Simulation summary

Calculations on AlTa₃(PO₄)₆ (space group R3) with r2SCAN yield an atomic volume of 13.8 Å^3/atom. With r2SCAN, we obtain for Ag₂Mg₃Cl₈ (space group C2/m) an atomic volume of 23.1 Å^3/atom. With r2SCAN, we obtain for Ba₃Ag₂Sn₃ (space group Cmcm) an atomic volume of 34.0 Å^3/atom. Calculations on TiNbMn₄ (space group R3m) with r2SCAN yield an atomic volume of 14.1 Å^3/atom. With r2SCAN, we obtain for Zr2CoIrAs2 (space group Pm) an atomic volume of 17.8 Å^3/atom. Calculations on Y₇NiSe₅ (space group Cmcm) with r2SCAN yield an atomic volume of 24.6 Å^3/atom. Calculations on NiP3O9 (space group P-1) with r²SCAN+U yield an atomic volume of 12.2 Å^3/atom. With r2SCAN, we obtain for CsZnH3 (space group P21/c) an atomic volume of 20.0 Å^3/atom.